DFT results

Crystal  System  Method  Remark  ΔBE(O 1s) relative to the O mean in the defect-free film [eV]
low-density a-InGaZnO4 model with ρ = 5.24 g·cm⁻³  O atom (neighbours In at 2.07 Å (which has 4 O), In at 2.16 Å (5 O), In at 2.18 Å (6 O); 3.63 Å from the defect) at an O vacancy holding two H (charge 0; as two H on metals; the missing O was bonded to 2 Ga and 2 Zn; nearest metals Ga at 1.8 Å, Zn at 2.1 Å, Ga at 2.7 Å, Zn at 2.7 Å and Zn at 3.6 Å)  HSE06 ΔSCF on r2SCAN geometries  not checked against measurements; a learned potential made the glass; includes a lasting rearrangement of the glass  -0.93